Simulation summary

crystal & space group & functional & result \\
\hline
La₃YNi₂ & C2/m, No. 12 & r2SCAN meta-GGA & mean atoms-in-molecules (AIM) basin volume for La 32.4 Å³; mean atoms-in-molecules (AIM) basin volume for Y 23.9 Å³; mean atoms-in-molecules (AIM) basin volume for Ni 22.9 Å³ \\
Sr3Ge2As4 & C2/c & HSE06 hybrid DFT & calculated smallest direct gap 1.21 eV; calculated SOC-corrected band gap 1.19 eV \\
Rb₃TaS₄ & Pnma, No. 62 & r²SCAN+rVV10 & nearest-neighbour Ta–S distance 2.27 angstrom; nearest-neighbour Rb–S distance 3.25 angstrom \\
Ca₈Pt₂Bi & C2/m, No. 12 & r2SCAN meta-GGA & density of states at the Fermi level with spin-orbit coupling 0.49 per eV per atom \\
C6H5ClIN & P212121 & r²SCAN+rVV10 & formation energy from the elements -0.03 eV/atom \\
HfPt₂Al₃ & Pmc2₁, No. 26 & r2SCAN meta-GGA & color coordinate L* 81; colour parameter a* -1; CIE b* 2; chroma C* 2 \\
KYP₂O₇ & Cmcm, No. 63 & r2SCAN meta-GGA & average electron effective mass 0.52 m₀ \\
CaCu₂Al₁₀ & Fmmm, No. 69 & r2SCAN meta-GGA & occupation n_3d per Cu atom 9.7; E_F-referenced center of mass of the occupied Cu 3d partial DOS -4.20 eV; occupation n_3p per Al atom 2.3; E_F-referenced center of mass of the occupied Al 3p partial DOS -4.20 eV \\
Ni7Pd3 & C2/m & r2SCAN meta-GGA & worst-axis ρ_0λ 8.28 ×10⁻¹⁶ Ω m²; transport spin polarization P_t 43 % \\
Ni2PdGa2 & P4/mbm & r2SCAN meta-GGA & shear elastic modulus 53.1 GPa; Young's modulus E 144 GPa; Poisson's ratio σ 0.36; crystal density 9.40 g/cm³; K 168 GPa; A^U 0.30 \\
C₄H₂₀N₄O₆P₂Zn & P2₁/c, No. 14 & r²SCAN+rVV10 & effective mass of holes at 14° to the ab-plane normal 1.3 m₀; hole eff. mass (14° from a) 4.3 m₀ \\
ScZr₁₄Nb & Amm2, No. 38 & r2SCAN meta-GGA & worst-axis ρ_0λ 39.9 ×10⁻¹⁶ Ω m² \\
Cs6H5I & C2/m & r²SCAN+rVV10 & ΔE(VB1–VB2) 0.03 eV \\
rock-salt SnSb & - & r²SCAN+rVV10 & Sn 5s PDOS at E_F (states/eV/Sn atom) 0.11; Sn 5p PDOS at E_F (states/eV/Sn atom) 0.24; Sb 5s PDOS at E_F (states/eV/Sb atom) 0.032; Sb 5p PDOS at E_F (states/eV/Sb atom) 0.33 \\
BaPbTeSe & P4/mmm, No. 123 & r²SCAN+rVV10 shifted to the HSE06 gap & ordinary-ray index of refraction at a wavelength of 589 nm 5.87; RI at 589 nm (along c) 4.14 \\
InGeTe3 & P-31m & r²SCAN+rVV10 & occupation n_5s per In atom 1.1; occupied In 5s band center relative to the valence band maximum -5.51 eV; occupation n_5p per In atom 1.8; occupation n_4s per Ge atom 1.4; occupied Ge 4s band center relative to the valence band maximum -9.15 eV; occupation n_4p per Ge atom 2.5 \\